Calculated properties

Compound; Symmetry; System; Method; Remark; Result
HfTiO₄ (hafnium titanate); P2₁/m; (010) facet, film 7.3 angstroms in thickness; PBE; -; electron affinity 3.92 eV
MoWO₆; Amm2; nanosheet, 1-layer; PBE; doubtful: the gap is so narrow that the bands may be crossed or inverted; theoretical band gap 0.02 eV
In; Cmce; (001) surface, 10.1 Å film; PBE+D3(BJ); doubtful; density of states within about 0.2 eV of the Fermi level 0.474 states/eV per atom
Ge₃N₄ (germanium(IV) nitride); -; (0001)-oriented slab, ca. 8 Å thick, outermost nitrogen exchanged for phosphorus; HSE06@PBE; -; theoretical smallest direct gap 2.087 eV